Computed values

We ran HSE06 under pressure (with r²SCAN's cells and pressures) on K₃As₇ (R3, no. 146) and found that its HSE06 band gap volume deformation potential is 0.31 eV and its HSE06 volume deformation potential of the minimum direct band gap is 0.20 eV.
When La₂O₂I (P4/nmm, no. 129) (compare: mixture) is calculated with RPBE, the volume calculated with the RPBE functional is 31.32 Å3/atom and the RPBE formation energy is -2.704 eV per atom.
When Sc₂Pb (Pnma, no. 62) is calculated with DFT (r2SCAN) (remark: the magnetic order is undecided), the maximum atomic magnetic moment μ_max is 0.21 Bohr magnetons, the net magnetization is 0.00 T, the absolute DOS spin polarization at EF is 0.0 % and the energetic preference for ferromagnetism over the lowest-lying alternative ordering is 0.0 meV per magnetic atom.
When CsRbIn₂F₆ (I4̄, no. 82) is calculated with hybrid DFT (HSE06), the calculated min. direct gap is 4.43 eV.
When LiTaF6 (R-3) is calculated with DFT (r2SCAN), the magnetic moment per atom is 0.00 μB per atom.
We ran DFT (PBE) on Tl₃Ag₅Se₄ (Pm, no. 6) and found that its magnetic moment per atom is 0.00 μB per atom.
We ran r²SCAN+rVV10 on Cs₆Ti₂S₉ (Pm, no. 6) and found that its magnetic moment per atom is 0.00 μB per atom.
When chalcopyrite LiInS₂ (I4̄2d, no. 122) is calculated with DFT (PBE), the magnetic moment per atom is 0.00 μB per atom.
We ran DFT (r2SCAN) on Gd₃Nb₂N₆ (I4/mmm, no. 139) and found that its mean atomic volume is 14.0 Å3/atom.
When YPtAs (P6₃mc, no. 186) is calculated with DFT (PBEsol), the mean atomic volume is 19.7 Å3/atom.
When Ti₂NbBi (Ama2, no. 40) is calculated with DFT (r2SCAN), the magnetic moment per atom is 0.42 μB per atom.
When CsCeTa₂O₇ (P4/mmm, no. 123) is calculated with DFT (r2SCAN), the magnetic moment per atom is 0.09 μB per atom.